Calculated properties

Within RPBE, the Si adatom on the Si-terminated (110) surface of FeB-type HfSi (top atoms shifted to the lowest form found in the cut's own cell) (remark: not checked against measurements; uses lower magnetic states in which it wasn't relaxed) is found to have an effective formation energy (against the bulk, stoichiometric crystal at 300 °C) of 0.25 eV.
Within RPBE, interstitial Al in CuAl2 [I4/mcm] (remark: not checked against measurements; its lowest form is Al on Cu's site plus Cu interstitial) is found to have an effective formation energy (stoichiometric crystal at 300 °C) of 1.29 eV and a binding energy (positive if they attract) (Al on Cu's site and Cu interstitial) of 0.30 eV.
Within r²SCAN, the Al vacancy on Al/Cu-terminated D513 Cu2Al3(10-10) (ideal cut, lowest-energy termination) (remark: not checked against measurements; its lowest form is Cu vacancy plus Cu on Al's site; a lower form of the defect may exist; this ideal face wouldn't be stable in equilibrium) is found to have an effective formation energy (against the bulk, stoichiometric crystal at 300 °C) of 0.43 eV.
V_Si on the Si-terminated (110) surface of CrB-type YSi (ideal cut, lowest-energy termination) was studied in GGA-PBEsol (remark: not checked against measurements; uses lower magnetic states in which it wasn't relaxed; this ideal face wouldn't be stable in equilibrium), where its effective formation energy (against the bulk, stoichiometric crystal at 300 °C) equals 0.42 eV.